DFT results

When vanadium incorporated on the lanthanum sublattice in hexagonal La$_2$O$_3$ (space group #164) (charge 0, spin 1, about C3v symmetry, nucleus: La with 7 O at 2.36 to 2.75 Å, 3.93 Å from the atom with the most spin, mean of 6 alike) is calculated with PBEsol on HSE06 geometries (remark: hardly checked against measurements for such a metal; the isotropic part lacks core polarization), the isotropic ¹³⁹La hyperfine coupling a is -2.70 MHz and the axial ¹³⁹La hyperfine coupling b (A∥ = a + 2b) is -0.28 MHz.